monoclinic ZrO2(-111) hydroxylated to 4.5 bridged OH groups/nm², C atom (bonded to 2 H, O and C) of intact adsorbed BuOH, coverage 0.75 per nm²
functional: r²SCAN on r²SCAN+rVV10 geometries
remark: a bond of the surface opens
ground-state Bader charge of C: 0.49 e
Q_Bader of C (final state, incl. core-hole charge): -0.57 e
increase in the adsorbate's Bader electron population with the core hole (an overestimate of the charge transfer): 0.16